Simulation summary

## the gas-phase dissociative ionization e⁻ + FeMe → Fe + CH3⁺ + 2 e⁻
r2SCAN-D4//ωB97X-D3(BJ) results
remark: not checked against measurements
reaction threshold energy from thermochemistry at 0 K: 12.26 eV

## gas-phase dissociative electron attachment e⁻ + Si(OH)(OtBu)2 → Si(OH)(OtBu) + OtBu⁻
ωB97M-V//ωB97X-D3(BJ) results
remark: not checked against measurements
reaction threshold energy from thermochemistry at 0 K: 0.99 eV

## dissociative electron attachment to gas-phase BCl2(O2CH) producing BCl2⁻ and O2CH
r2SCAN-D4//ωB97X-D3(BJ) results
remark: not checked against measurements
reaction threshold energy from thermochemistry at 0 K: 4.01 eV

## the gas-phase dissociative ionization e⁻ + WOF2 → WOF + F⁺ + 2 e⁻
B2GP-PLYP-D3(BJ)//ωB97X-D3(BJ) results
remark: not checked against measurements
reaction threshold energy from thermochemistry at 0 K: 23.57 eV

## gas-phase dissociative attachment (e + Sb(SH)3 → SH⁻ + Sb(SH)2)
B2GP-PLYP-D3(BJ)//ωB97X-D3(BJ) results
remark: not checked against measurements
reaction threshold energy from thermochemistry at 0 K: 0.34 eV

## gas-phase dissociative attachment (e + RhO(OH) → OH⁻ + RhO)
PBE0-D3(BJ)//ωB97X-D3(BJ) results
remark: not checked against measurements
reaction threshold energy from thermochemistry at 0 K: 1.46 eV

## gas-phase dissociative electron attachment e⁻ + SiMeEt → SiEt⁻ + CH3
B2GP-PLYP-D3(BJ)//ωB97X-D3(BJ) results
remark: not checked against measurements
reaction threshold energy from thermochemistry at 0 K: 2.26 eV

## gas-phase ion-pair formation e⁻ + SiCp → Si⁺ + Cp⁻ + e⁻
CCSD(T)//ωB97X-D3(BJ) results
remark: not checked against measurements
reaction threshold energy from thermochemistry at 0 K: 9.30 eV

## gas-phase electron-impact dissociative ionization SiOClBr + e⁻ → Cl⁺ + SiOBr + 2e⁻
B2GP-PLYP-D3(BJ)//ωB97X-D3(BJ) results
remark: not checked against measurements
reaction threshold energy from thermochemistry at 0 K: 17.07 eV

## gas-phase dissociative ionization e⁻ + InH2(NHMe) → InH2 + NHMe⁺ (rearranged) + 2 e⁻
CCSD(T)//ωB97X-D3(BJ) results
remark: not checked against measurements
reaction threshold energy from thermochemistry at 0 K: 8.99 eV

## the gas-phase dissociative ionization e⁻ + BF3(thf) → BF2(thf)⁺ + F + 2 e⁻, thf: tetrahydrofuran
B2GP-PLYP-D3(BJ)//ωB97X-D3(BJ) results
remark: not checked against measurements
reaction threshold energy from thermochemistry at 0 K: 11.92 eV

## gas-phase DEA reaction IrHCl2 + e⁻ → IrHCl + Cl⁻
ωB97M-V//ωB97X-D3(BJ) results
remark: not checked against measurements
reaction threshold energy from thermochemistry at 0 K: 0.12 eV

## dissociative electron attachment to gas-phase Sc(OH)2 producing Sc(OH)⁻ and OH
B2GP-PLYP-D3(BJ)//ωB97X-D3(BJ) results
remark: not checked against measurements
reaction threshold energy from thermochemistry at 0 K: 4.79 eV

## the gas-phase dissociative electron attachment e⁻ + InHFCl → InHCl⁻ + F
r2SCAN-D4//ωB97X-D3(BJ) results
remark: not checked against measurements
reaction threshold energy from thermochemistry at 0 K: 2.65 eV

## gas-phase dissociative ionization e⁻ + IrCp(CO)(CNMe) → IrCp(CNMe) + CO⁺ + 2 e⁻, CNMe: methyl isocyanide
r2SCAN-D4//ωB97X-D3(BJ) results
remark: not checked against measurements; a ground state's spin is unsure
reaction threshold energy from thermochemistry at 0 K: 17.00 eV

## gas-phase dissociative electron attachment e⁻ + SiCl2(SMe2) → SiCl(SMe2) + Cl⁻
ωB97M-V//ωB97X-D3(BJ) results
remark: not checked against measurements
reaction threshold energy from thermochemistry at 0 K: 0.80 eV